DFT results

[DD-PBE0] H interstitial in amorphous In-Zn-O (In:Zn = 1:5), averaged over sites (remark: a learned potential made the glass; not checked against measurements; some of its traps are shallow in r2SCAN, and may ionise in a larger cell): (+1/−1) level's depth below the conduction band minimum = -0.53 eV, position of the +1/-1 charge-state transition below the conduction band bottom, once each charge state has taken any downhill hop = -0.53 eV
[PBEsol] HfO2 (Pbcn, SG 60) with beryllium at 3.12% of cation sites, charge neutrality being kept by oxygen vacancies at 1.56% of oxygen sites, zero pressure, one Hf31BeO63 SQS (remark: not checked against measurements): energy relative to the polar orthorhombic Pca2_1 phase = 60.1 meV per formula unit